{"compound": "a-BCN (atomic ratio B:C:N = 41:42:17, 2.304 g/cc)", "method": "r2SCAN+rVV10", "remark": "a learned potential made the glass", "E [GPa]": 252, "average number of nearest neighbors per atom": 3.34, "avg. bond length [Å]": 1.521, "energy of formation from the elements [eV/atom]": -0.0108, "pressure (p) [GPa]": 1.2}
{"compound": "amorphous N37H31B18Si14 at 2.515 g/cm³", "method": "r2SCAN+rVV10", "remark": "a learned potential made the glass", "E [GPa]": 183, "avg. bond length [Å]": 1.614, "energy of formation from the elements [eV/atom]": -0.686, "pressure (p) [GPa]": 8.3}
{"compound": "a-BC:H (55 at.% B, 28 at.% C and 17 at.% H, 2.052 g/cc)", "method": "r2SCAN+rVV10", "remark": "a learned potential made the glass", "E [GPa]": 216, "average number of nearest neighbors per atom": 4.69, "avg. bond length [Å]": 1.694, "energy of formation from the elements [eV/atom]": 0.249, "pressure (p) [GPa]": 0.23}
{"compound": "amorphous C64B36 at 1.991 g/cm³", "method": "r2SCAN+rVV10", "remark": "a learned potential made the glass", "E [GPa]": 228, "average number of nearest neighbors per atom": 3.44, "avg. bond length [Å]": 1.553, "energy of formation from the elements [eV/atom]": 0.420, "pressure (p) [GPa]": -3.2}